Calculated properties

Crystal  Space group  System  Functional  Remark  Result
Ti5Si3  P63/mcm  Si vacancy  r²SCAN  not checked against measurements; uses lower magnetic states in which it wasn't relaxed  migration volume (along c) 1.8 Å³; Vineyard attempt frequency (along c) 51 THz; magnitude of the saddle's imaginary frequency (along c) 5.4 THz
Rh2Si  Pnma  interstitial Si (Si_{i})  r²SCAN  not checked against measurements  migration volume (along b) -0.3 Å³; Vineyard attempt frequency (along b) 0.74 THz; magnitude of the saddle's imaginary frequency (along b) 1.4 THz
diplatinum silicide (Pt2Si)  I4/mmm  vacant Pt site (VPt)  r²SCAN  not checked against measurements  migration volume (in the basal plane) 3.3 Å³; Vineyard attempt frequency (in the basal plane) 4.6 THz; magnitude of the saddle's imaginary frequency (in the basal plane) 1.7 THz
nickel monosilicide (NiSi)  Pnma  Si_Ni-V_Ni pair  r²SCAN  not checked against measurements; a lower path may exist  migration volume (along c) 3.8 Å³; Vineyard attempt frequency (along c) 89 THz; magnitude of the saddle's imaginary frequency (along c) 2.2 THz